Simulation summary

compound	case	theory	remark	result
α-cristobalite SiO2(101) with a single-silanol density of 4.9 nm⁻²	gain peak (mostly the C-O stretch of CO bonded to Ru; the higher in wavenumber of 2 such) in the infrared difference spectrum (after less before, reacting groups only, field normal to the surface, 20 cm-1 line width) of the step O-Ru(C5H5)(CO)2* + H2O → O-Ru(OH)(CO)2* + CpH (earlier: RuCpEt(CO)2 binds at O-H and loses Et as C2H6), 1.6 nm² supercell	r²SCAN+rVV10	such values missed their lab check in r2SCAN+rVV10; the product may have lower forms	harmonic wavenumber 2140 cm^-1
amorphous Si3N4 with 4.3 NH2/nm² and 4.3 NH/nm²	band of the scissor of NH2 bonded to Si (2 modes per cell) at the reacting site after the step N-H* + Hf(NMe2)4 → N-Hf(NMe2)3* + HNMe2, 1.2 nm² supercell	r²SCAN+rVV10	such values missed their lab check in r2SCAN+rVV10; one small patch, and a learned potential made the glass; the product may have lower forms	ω_harm (intensity-weighted mean) 1539 cm^-1; ω_harm (D in place of H) 1156 cm^-1